(100)-oriented orthorhombic Hf0.5Zr0.5O2 on amorphous SiO2, Zr atom (bonded to 6 O at 2.08 to 2.23 Å and 1 Cl at 2.52 Å; bonded to the added Cl; 1.5 Å into the orthorhombic Hf0.5Zr0.5O2 from the interface) at an O vacancy with added Cl (charge -1; 0.1 Å into the amorphous SiO2 from the interface) in a stack by HSE06 ΔSCF (remark: atoms' shifts narrowly missed their lab check; one small model of the interface; the alloy is an ordered stand-in; includes a wider rearrangement of the stack; atoms move off their sites) → Zr 3d core-level shift vs. the average line in pristine orthorhombic Hf0.5Zr0.5O2 -0.01 eV